Computed values

trigonal ScAu2CrO4 (space group P-3m1) | PBE | magnetization M: 0.38 μB per atom